Task: estimate the DFT-PBE result for a (10-10)-oriented surface of hexagonal SnGe [P6_3/mmc] (17.8 Å film).
Answer: workfunction 4.18 eV

Q: What does r2SCAN+rVV10 give for a (10-10)-oriented surface of anti-NiAs-type niobium mononitride (12.9 Å film)?
A: The workfunction is 3.84 eV.
Measurements on NbN (phase not stated) find a work function of 3.92 eV.

Task: estimate the rev-vdW-DF2 result for a two-dimensional crystal of rhombohedral GST-124 [R3m] (2 layers) (remark: doubtful).
Answer: workfunction 4.39 eV

Task: estimate the DFT-PBE result for a (001) film of NiSi (about 8 Å thick, with Pt for the outermost Ni).
Answer: workfunction 4.72 eV